Computed values

| Compound | Symmetry | Method | Formation energy [eV atom⁻¹] |
|---|---|---|---|
| MgTi5N6 | C2/m | r²SCAN | -1.83 |
| Mo2TcSe | P4/nmm | r²SCAN | -0.06 |
| tetragonal double perovskite Sr2GaSbO6 | - | HSE | -2.28 |
| SrAl2GeO6 | C2/m | r²SCAN | -2.87 |